DFT results

formula; symmetry; case; method; remark; result
CrF5(010) surface; Pbcm; 2 F termination above F and Cr, from the bulk band edges; r2SCAN+U+rVV10; -; valence band maximum below the vacuum level 9.33 eV
Ba6NiPd(10-10) surface; P-31c; Ba4Pd termination above Ba4Ni2; DFT-r2SCAN; -; shift of the outer Pd atoms toward the vacuum, relative to the slab midplane -0.41 Å
2H-CSi; -; Si-site vacancy, Δμ at the growth limit of lowest defect ΔHf; r2SCAN with HSE06 band edges; -; "energy of formation for net charge +2 with the electron chemical potential at the VBM 3.48 eV; energy of formation for net charge +1 with the electron chemical potential at the VBM 4.80 eV; energy of formation for net charge 0 with the electron chemical potential at the VBM 7.03 eV; energy of formation for net charge -1 with the electron chemical potential at the VBM 8.25 eV; energy of formation for net charge -2 with the electron chemical potential at the VBM 10.71 eV; energy of formation for net charge -3 with the electron chemical potential at the VBM 13.47 eV"
Ge2O6Zr; C2/c; Al on the Zr site, Δμ at the growth limit of lowest defect ΔHf; r2SCAN with HSE06 band edges; -; midgap formation energy 0.73 eV
Co4GeMn3(114) surface; I4/mmm; Co4GeMn3 termination above Co4GeMn3; DFT-r2SCAN; -; "shift of the outer Co atoms toward the vacuum, relative to the slab midplane 0.06 Å; shift of the outer Mn atoms toward the vacuum, relative to the slab midplane -0.02 Å; shift of the outer Ge atoms toward the vacuum, relative to the slab midplane -0.08 Å"
ordered LiTa0.5Nb0.5O3; R3; Ti on the Ta site; r2SCAN with HSE06 band edges; further charges may be stable; FWHM at 300 K of the luminescence from electron capture by a centre of charge 0 0.71 eV
Rh2O3(II)-type Al2O3; -; Mg on the Al site, Δμ at the growth limit of lowest defect ΔHf; r2SCAN with HSE06 band edges; further charges may be stable; midgap formation energy 1.55 eV
NiF3; R-3; (10-11) surface, ending in F over F and Ni, from the bulk band edges; DFT-HSE06; The electron affinity lies outside the usual range, so it may be wrong; electron affinity χ 9.49 eV
Ag2BGaSe4; I-4; Ag-site vacancy, Wyckoff position 2c at (0, 0.5, 0.25), growth conditions giving the defect its lowest formation energy; r2SCAN with HSE06 band edges; -; midgap formation energy -0.15 eV
Al2LaZn2(112) surface; I4/mmm; Zn termination above LaAl2; DFT-r2SCAN; -; WF 3.67 eV
Heusler Co2FeGe; -; neutral Ge-site vacancy, under germanium-rich conditions; DFT-r2SCAN; ends as Co on Ge's site beside a vacancy of Co; "formation energy before geometry optimization 2.50 eV; change in net magnetisation -2 μ_B"
witherite (BaCO3); Pnma; Ba migration by the interstitial mechanism, charge: 2, path: the easiest; r2SCAN on a learned potential's paths; -; diffusion energy barrier 0.51 eV
CdCu2GeSe2Te2; C2; F on the Se site; DD-RSH-CAM; -; "ε(+/-) − Ev 0.67 eV; Ec − ε(+/-) 0.38 eV"
BaMgO2; P4/nmm; Li on the Mg site; r2SCAN with HSE06 band edges; further charges may be stable; "number of unpaired electrons (q = 0) 1; number of unpaired electrons (q = -1) 0.00"
rutile IrO2; -; dilute W solute; DFT-r2SCAN; it replaces Ir; "dissolution energy at saturation 1.41 eV; solute misfit volume 2.6 Å³ per solute atom"
Al8Cu4U(110) surface; I4/mmm; 2 Al termination above 2 Al and UCu2; DFT-r2SCAN; -; WF 4.33 eV
Ba3O7Sr4; Immm; F on the O site, 4j, frac. coords. 0.5 0 0.07; r2SCAN with HSE06 band edges; -; "ε(+/0) − Ev 3.85 eV; Ec − ε(+/0) 0.00 eV"
CdCu2S2Se2Si; C2; Cd-site vacancy; r2SCAN with HSE06 band edges; further charges may be stable; "ε(-/2-) − Ev 0.38 eV; Ec − ε(-/2-) 1.49 eV"
AsNiPd(11-21) surface; P-62m; 2 As termination above 2 Pd; DFT-r2SCAN; -; WF 4.87 eV
Sr2CuWO6; I4/m; (112) surface, ending in half a plane of O over O; DFT-r2SCAN; -; "energy of filled surface states above the top of the valence band 0.28 eV; depth of empty surface states below the conduction band minimum 0.50 eV; directionally averaged tensile surface stress -0.2 N/m"
CuS2Sc; P3m1; interstitial H atom, Δμ at the growth limit of lowest defect ΔHf; r2SCAN with HSE06 band edges; -; midgap formation energy 1.92 eV
F6HfV(100) surface; Fm-3m; half a layer of F termination above HfVF4, 2 F and HfVF4, from the bulk band edges; DFT-HSE06; -; valence band maximum below the vacuum level 5.95 eV
Eu4OBr6; P63mc; (11-20) surface, ending in Br (out of EuBr2) over EuBr (out of EuBr2) and Eu2OBr2, from the bulk band edges; DFT-HSE06; -; valence band maximum below the vacuum level 5.04 eV
FeSi64(100) surface; P-43m; 8 Si termination above FeSi8, from the bulk band edges; DFT-r2SCAN; -; valence band maximum below the vacuum level 4.87 eV
Ba4Zr3O10; I4/mmm; (102) surface, ending in ZrO2 over BaO, BaO, ZrO2 and BaO, from the bulk band edges; DFT-r2SCAN; -; electron affinity χ 0.96 eV
orthorhombic CaTiO3; Pnma; Ti on Ca's site; r2SCAN with HSE06 band edges; "further charges may be stable; By its imaginary polar vibration the perfect crystal would distort at 0 K, and these numbers are for the undistorted form"; "number of unpaired electrons (q = +2) 0.00; number of unpaired electrons (q = +1) 1"
CuInS3Sr; P2_1/m; vanadium on the Cu site; r2SCAN with HSE06 band edges; -; "zero-phonon line (ZPL) for hole capture at q = +1 0.92 eV; reorganization energy for hole capture by the q = +1 defect 0.43 eV; mean phonon energy ħω for hole capture at q = +1 32 meV; lower bound on the Huang–Rhys factor S for hole capture in charge state +1 13.7; classical hole capture barrier (q = +1) 0.14 eV; emission peak energy for radiative hole capture in charge state +1 0.48 eV"
Al2S3; I41/amd; Tm on Al's site, site 16h at 0 0.02 0.67, in the growth that favours it most; r2SCAN with HSE06 band edges; -; energy of formation for net charge 0 with the electron chemical potential at the VBM 0.81 eV
Ge2Ru2Sm(001) surface; I4/mmm; half a layer of Sm termination above Ge; DFT-r2SCAN; -; surface energy γ 1.27 J m-2
HfZrO4; P4/nbm; (111) surface, ending in O over 2 O; DFT-r2SCAN; -; "energy of filled surface states above the top of the valence band 0.52 eV; directionally averaged tensile surface stress 5.1 N/m"
AlIn2P3(001) surface; I-4m2; half a layer of In termination above P and In, from the bulk band edges; DFT-r2SCAN; -; valence band maximum below the vacuum level 4.57 eV
m-HfO2; -; S on the O site neighboring an O interstitial; DFT-HSE06; "S_O–O_i(+6) has rearranged away from the named sites; S_O–O_i(+6) may not be converged; S_O–O_i(+4) has rearranged away from the named sites"; "ε(6+/4+) − Ev 0.87 eV; Ec − ε(6+/4+) 4.82 eV"